indium gallium zinc oxide (InGaZnO4) [P2/m], defect pair of Mg at the Zn position and an O interstitial (Mg_Zn–O_i), Ga and Zn ordered in rows, charge +1, spin 1/2, about Cs symmetry, nucleus: In with 6 O at 2.08 to 2.24 Å, 2.23 Å from the atom with the most spin, mean of 2 alike / r2SCAN on HSE06 geometries (remark: the isotropic part lacks core polarization) / isotropic ¹¹⁵In hyperfine coupling a: -34.4 MHz / axial ¹¹⁵In hyperfine coupling b (A∥ = a + 2b): -1.07 MHz
bixbyite diindium trioxide, vacancy on the O sublattice (VO), charge +1, spin 1/2, about C1 symmetry, nucleus: In with 6 O at 2.17 to 2.28 Å, 3.36 Å from the atom with the most spin / PBEsol on HSE06 geometries (remark: probably depends on the cell's size; the isotropic part lacks core polarization) / isotropic ¹¹⁵In hyperfine coupling a: 190 MHz / axial ¹¹⁵In hyperfine coupling b (A∥ = a + 2b): 0.35 MHz